Calculated properties

Task: estimate the DFT (r2SCAN) result for a neutral missing Si atom (VSi) in YRhPtSi₂ (#119) (25-atom cell).
Answer: average outward relaxation of the first-neighbor shell around the defect 0.014 angstrom and largest displacement magnitude among host-lattice atoms 0.052 angstrom

Task: estimate the MS1 result for neutral interstitial C (Cᵢ) in IrPd₃Ni₄Si₈ (#8) (32-atom cell).
Answer: average DOS within approximately ±0.4 eV of the Fermi level 0.285 states/eV per atom

Q: What does TM give for A15 V₃Pt?
A: The average DOS within approximately ±0.4 eV of the Fermi level is 1.221 states/eV per atom.

Task: estimate the vdW-DF3-opt2 result for a substitutional W impurity at the Ta site (WTa) in Ti₇TaC₄ (#160) (1 in 4).
Answer: average DOS within approximately ±0.4 eV of the Fermi level 0.605 states/eV per atom